First-principles data

YLiS2 (R-3m)
functional: r2SCAN
G-modulus: 31 GPa
elastic modulus: 77 GPa